Simulation summary

DFT-LDA run on antiperovskite SnSr3O, Ca_Sr, sublattice concentration 1/24 finished: calculated gap between filled and empty levels = 0.000 eV
r2SCAN+D3(BJ) run on CdHg4Se3Te2 (Cm) finished: calculated gap between filled and empty levels = 0.000 eV
DFT-LDA run on In4GaAl2As7 (R3m), neutral Al vacancy (site 2 of 2), 42-atom cell finished: calculated gap between filled and empty levels = 0.000 eV
DD-r2SCANH run on TiZr2GeO8 (C222, #21), neutral V_Zr, supercell of 48 atoms finished: calculated gap between filled and empty levels = 2.269 eV, net spin moment of the cell = 4 μB, largest spin moment on one atom = 0.730 μB
DFT-LDA run on ordered CuGa0.5Al0.5Te2 (I-42m, #121) finished: calculated gap between filled and empty levels = 0.140 eV
AM05 run on SrZrSe3 (strontium zirconium selenide) (Pnma, #62), Cl_Se (next to 3 Zr), sublattice concentration 1/24 finished: calculated gap between filled and empty levels = 0.000 eV
r²SCAN run on Y5Sc3As8 (R-3m), neutral Y vacancy (site 1 of 3), 32-atom cell finished: calculated gap between filled and empty levels = 0.000 eV
DFT-LDA run on Sn5CdSe6 (C2/m, #12), neutral V_Se (site 1 of 2), supercell of 36 atoms finished: calculated gap between filled and empty levels = 0.110 eV
rVV10 run on ordered InTe0.375Se0.375S0.25 (Pm, #6), Zn_In (site 7 of 8), sublattice concentration 1/16 finished: calculated gap between filled and empty levels = 0.000 eV
GGA-PBEsol run on chalcopyrite copper gallium selenide, S_Se, sublattice concentration 1/16 finished: calculated gap between filled and empty levels = 0.167 eV
HSE run on chalcopyrite zinc germanium arsenide, Na_Ge, doped with 25% sodium finished: calculated gap between filled and empty levels = 0.000 eV
HSE run on Ta2RuNiSi2 (R3m), neutral Si interstitial, 24-atom cell (remark: doubtful: a label or description may not fit the structure that was computed) finished: calculated gap between filled and empty levels = 0.049 eV
TM run on In2Ga4As5Sb (Pm) finished: calculated gap between filled and empty levels = 0.000 eV
HSE run on SnMn2MgO6 (R3, #146), N_O (site 1 of 2), sublattice concentration 1/24 finished: calculated gap between filled and empty levels = 0.600 eV, net spin moment of the cell = 31 μB, largest spin moment on one atom = 4.439 μB
DFT-LDA run on SnPb3Se3Te (P4mm, #99) (remark: doubtful: the k-points may have missed a band edge, or a crossing of bands) finished: calculated gap between filled and empty levels = 0.098 eV
DFT-LDA run on stannite CdCu2SiTe4, Ga_Cu, sublattice concentration 1/8 finished: calculated gap between filled and empty levels = 0.000 eV
HSE run on chalcopyrite AgGaS2 (I-42d), Ge substituting for S, 1 in 16 finished: calculated gap between filled and empty levels = 0.797 eV
BEEF-vdW run on CuFeI4 (C2), Ru substituting for Fe, 1 in 6 finished: calculated gap between filled and empty levels = 0.125 eV
r²SCAN run on PbC2N2S2 (C2/c, #15), neutral N_i, supercell of 28 atoms finished: calculated gap between filled and empty levels = 0.774 eV
r2SCAN-L run on CdSnO3 (cadmium metastannate) (R3c, #161), neutral F_i, supercell of 40 atoms finished: calculated gap between filled and empty levels = 0.490 eV
TPSSh run on Ta2O5 (tantalum(V) oxide) (Cmcm, #63), neutral V_Ta, supercell of 42 atoms finished: calculated gap between filled and empty levels = 1.762 eV, net spin moment of the cell = 1 μB, largest spin moment on one atom = 0.455 μB
BLYP run on Ga2In5As7 (P1, #1), Te_As (site 7 of 7), sublattice concentration 1/14 finished: calculated gap between filled and empty levels = 0.000 eV
HISS run on ordered In1.5Al0.5NP (Amm2, #38) finished: calculated gap between filled and empty levels = 0.175 eV
PBEsol+D3(BJ) run on Ga6N2P3As (P3m1, #156), neutral V_Ga (next to 3 N and 1 P), supercell of 48 atoms (remark: doubtful: the moment doesn't fit the electron count, so bands are partly filled on this k-mesh) finished: calculated gap between filled and empty levels = 0.000 eV
DD-r2SCANH run on NbOCl2Br (C2, #5), Se_Br, sublattice concentration 1/6 finished: calculated gap between filled and empty levels = 2.512 eV, net spin moment of the cell = 1 μB, largest spin moment on one atom = 0.644 μB
GGA-PBEsol run on ordered Sn0.5Ge0.25Si0.25 (I-42d, #122), neutral Ge_Sn, supercell of 32 atoms finished: calculated gap between filled and empty levels = 0.000 eV
DFT-LDA run on ordered Ga0.625Al0.375As0.125Sb0.875 (Pmm2, #25), neutral Ga_Al (site 3 of 3), supercell of 32 atoms finished: calculated gap between filled and empty levels = 0.133 eV
GGA-PBEsol run on Hg5CdTe6 (P3m1, #156), neutral V_Hg (site 1 of 5), supercell of 36 atoms finished: calculated gap between filled and empty levels = 0.000 eV
r2SCAN+D3(BJ)-ATM run on LuSeO3F (P21/m, #11), H_O (3-fold site), sublattice concentration 1/12 finished: calculated gap between filled and empty levels = 1.188 eV
HSE run on ordered K0.25Li0.75TaO3 (Im-3, #204), N_O, sublattice concentration 1/24 finished: calculated gap between filled and empty levels = 1.729 eV, net spin moment of the cell = 1 μB, largest spin moment on one atom = 0.543 μB
r2SCAN+D3(BJ) run on ordered HfSnS3.5Se0.5 (Pm, #6), Bi_Sn (next to 4 S and 2 Se), sublattice concentration 1/4 finished: calculated gap between filled and empty levels = 0.000 eV
HSE run on SnCdSc2O6 (R3, #146), neutral Sn_Cd, supercell of 40 atoms finished: calculated gap between filled and empty levels = 2.448 eV